Simulation summary

Task: estimate the r²SCAN result for interstitial Co in monoclinic HfO2 (P21/c) (charge -1) (remark: such values missed their lab check).
Answer: O 1s binding energy shift relative to defect-free bulk in the initial-state approximation (single atom 3.0 Å from the defect centre) -0.16 eV and O 1s binding energy shift relative to defect-free bulk in the initial-state approximation (single atom 3.1 Å from the defect centre) -0.16 eV

Task: estimate the DD-r2SCAN result for a Zr-on-Si substitution complexed with a Zr-on-Si substitution in alpha-quartz silica (total magnetic moment 0 μB for q = 0 and 1 μB for q = -1, metastable configuration at q = 0) (remark: the same atoms are lower as another defect; the pair isn't bound at some charges; such values missed their lab check).
Answer: vertical defect-to-conduction-band transition energy, initial charge -1 4.00 eV and vertical optical emission energy, defect to valence band, charge -1 before capture 6.58 eV